r2SCAN on r2SCAN+rVV10 geometries predicts that a surface Ru atom (bonded to 2 H and 9 Ru, and to N of the adsorbate; 0.1 Å above the adsorbate-free surface's top heavy atom; one of 2 alike) beside reacted NH (turned into NH2 (with H from the slab, on Ru)) on Ru(0001), with a full layer of H in fcc hollows (coverage 0.99 per nm²) (remark: other products may be lower) has a Bader charge of Ru (ground state) of 0.30 e and a Bader charge of Ru (with the core hole, counting its charge) of -0.02 e.